Computed values

* Sr3MnO (Pm-3m, cubic): vdW-DF2 maximum spin magnetic moment on a single atom 3.900 μ_B, Poisson's ratio νH in the Hill approximation 0.261, longitudinal acoustic velocity (polycrystalline average) 4.001 km s⁻¹, speed of sound (shear waves, polycrystal) 2.276 km s⁻¹, elastic-constant Debye temperature TD 244.1 K